Calculated properties

When the reaction OH* + EtOH → OEt* + H2O (surface group's replacement) on α-cristobalite SiO2(101) with 4.9 single silanols per nm² (1.63 nm² cell) is calculated with transition-state theory on rev-vdW-DF2//r²SCAN+rVV10 (remark: not checked against measurements), the common logarithm of the reaction rate in s⁻¹ per open site under 1 Torr of reactant gas at 100 °C is -7.3, the common logarithm of the reaction rate in s⁻¹ per open site under 1 Torr of reactant gas at 200 °C is -5.7, the common logarithm of the reaction rate in s⁻¹ per open site under 1 Torr of reactant gas at 300 °C is -4.7, the common logarithm of the reaction rate in s⁻¹ per open site under 1 Torr of reactant gas at 400 °C is -3.9, the log10 surface reaction rate constant (s⁻¹, from the adsorbed state, 100 °C) is -5.6 and the log10 surface reaction rate constant (s⁻¹, from the adsorbed state, 200 °C) is -1.8.